Simulation summary

Compound	Space group	Case	Theory	Remark	Result
Nb1 O5 Ta1	Pmc2₁	-	PBE	doubtful	harmonic average of the effective mass of holes over crystal directions 5.138 m0
O9 Sr3 Ti2 Zr1	P-3m1	biaxially strained by +1.5% in the (11-20) plane	PBEsol	doubtful	harmonic average of the effective mass of holes over crystal directions 1.208 m0
Hf1 O2	P2₁/c	using the TiO₂ cell parameters	GLLB-SC	-	harmonic average of the effective mass of holes over crystal directions 0.980 m0
Ba2 Hf1 O6 Pb1	Fm-3m	-	PW91	doubtful	harmonic average of the effective mass of holes over crystal directions 1.303 m0
Bi6 S1 Se4 Te4	-	2D sheet	r²SCAN	doubtful	harmonic average of the effective mass of holes over crystal directions 0.386 m0
Ta2O5	Cmmm	-1% biaxial strain in the (100) plane	PBEsol	-	harmonic average of the effective mass of holes over crystal directions 2.147 m0
Hf1 S2 Se6 Sn3	P3m1	biaxially strained by +1.6% in the (0001) plane	GLLB-SC	-	harmonic average of the effective mass of holes over crystal directions 0.603 m0
Bi1 Sb1 Se3	C2	-	GLLB-SC	-	harmonic average of the effective mass of holes over crystal directions 0.516 m0
Ca2 O6 Sn1 Ti1	P4/mmm	-	PBE	-	harmonic average of the effective mass of holes over crystal directions 1.387 m0
S1 Se1 W1	-	2D sheet, strained -1% along both in-plane axes	r²SCAN	-	harmonic average of the effective mass of holes over crystal directions 0.449 m0; energy difference ΔE with respect to the unstrained lattice 3.468 meV per atom; average in-plane stress σ_2D (+ tensile, − compressive) -1.793 N/m
Ca2 Ni1 O6 W1	I4/m	-	r²SCAN	doubtful	harmonic average of the effective mass of holes over crystal directions 0.718 m0
Br3 Cl3 Cs2 Pb1 Sn1	Pm	at a pressure of 3 GPa	PBE	-	harmonic average of the effective mass of holes over crystal directions 0.173 m0